{"formula": "CuBS2", "sg": "I-42d", "case": "Re substitutional on Cu, 1 in 8", "xc": "DFT-r2SCAN", "remark": "doubtful: the moment doesn't fit the electron count, so bands are partly filled on this k-mesh", "cell spin magnetic moment [μ_B]": 0.667, "max. atomic spin moment ms [μ_B]": 0.332}
{"formula": "(100) Mg2SnSiAs4 surface", "sg": "I-4", "case": "9.0 Å film", "xc": "HISS", "IP [eV]": 5.33}
{"formula": "Y2SnC", "sg": "R-3m", "xc": "DFT-r2SCAN", "electronic DOS in a window of about ±0.4 eV centered on the Fermi energy [states/eV per atom]": 0.270}
{"formula": "(110) MoFe2Al surface", "sg": "Fm-3m", "case": "10.2 Å film", "xc": "DFT (LDA)", "remark": "not the ground state", "electronic DOS in a window of about ±0.2 eV centered on the Fermi energy [states/eV per atom]": 0.841, "max. atomic spin moment ms [μ_B]": 0.000}
{"formula": "Pd2Se3", "sg": "Cmcm", "xc": "GW (G0W0@r2SCAN)", "computed direct gap Eg,dir [eV]": 0.751}
{"formula": "Co2PdNi6", "sg": "C2/m", "case": "(001) surface, 21.3 Å film", "xc": "DFT-r2SCAN", "magnetic moment [μB/atom]": 0.94}
{"formula": "InGa2AlSb4", "sg": "I-42m", "case": "neutral H interstitial, 32-atom cell, from the pure elements", "xc": "DFT-HSE06", "remark": "doubtful: it includes the strain energy of another functional's geometry", "ΔEf [eV]": 1.67}
{"formula": "majindeite (Mg2Mo3O8)", "case": "Fe substitutional on Mg (4-fold site), 1 in 4", "xc": "DFT-HSE06", "remark": "doubtful: this method may have relaxed the cell to another structure than the given one", "computed largest gap near EF [eV]": 0.622, "computed HOMO-LUMO gap [eV]": 0.000, "max. atomic spin moment ms [μ_B]": 4.023}
{"formula": "L21 Co2MnGa", "lab value": "ordered moment 3 μB (L21, for Mn)", "xc": "DFT-PBEsol", "electronic DOS in a window of about ±0.4 eV centered on the Fermi energy [states/eV per atom]": 0.703, "spin polarization P close to the Fermi level [%]": 59.55, "max. atomic spin moment ms [μ_B]": 2.575}
{"formula": "LaSeF (lanthanum fluoride selenide)", "sg": "P63/mmc", "case": "(11-20) surface plane, 8.4 Å film", "xc": "DFT-PBEsol", "IP [eV]": 4.97}
{"formula": "tetradymite (Bi2Te2S)", "sg": "R-3m", "case": "Si substituting for S, 14.3% Si", "xc": "r2SCAN+D3(BJ)", "lattice parameter along the a axis [Å]": 4.249, "length of lattice vector c [Å]": 30.26, "average nearest-neighbor distance at the 6-coordinate dopant site [Å]": 2.940, "ΔV_atom/V_atom [%]": -0.881}
{"formula": "(010) LaInPo2 surface", "sg": "Amm2", "case": "8.9 Å film", "xc": "PET-MAD-S 1.6 (machine-learned potential)", "E_surf [J/m2]": 0.56}
{"formula": "Y2Cr2C3", "sg": "C2/m", "case": "(010) surface, 6.7 Å film", "xc": "DFT-HSE06", "electronic DOS in a window of about ±0.2 eV centered on the Fermi energy [states/eV per atom]": 0.373}
{"formula": "TaSn2", "sg": "I4/mcm", "xc": "DFT-PBEsol", "ΔEf [eV per atom]": -0.06}
{"formula": "TaPd9Sb2", "sg": "P4/mmm", "xc": "DFT-PBEsol", "electronic DOS in a window of about ±0.4 eV centered on the Fermi energy [states/eV per atom]": 0.538}
{"formula": "romarchite (tin monoxide)", "case": "Si substitutional on Sn, 1 in 16", "xc": "mBEEF", "remark": "doubtful: it includes the strain energy of another functional's geometry", "substitution energy [eV]": 0.33}